DFT results

IrSr3O6 (P2_1/c) by HSE → mean free path above which phonons carry half of the heat at 300 K (Boltzmann transport, HSE06) 16.8 nm, four-phonon scattering rate normalized to the total rate for heat-carrying phonons at 300 K (BTE at the HSE06 level) 15.0 %
RhFe5O9 (P3c1) by r²SCAN → calculated density 5.76 g/cc, energy relative to competing phases 16 meV/atom, cohesive energy Ec 5.16 eV/atom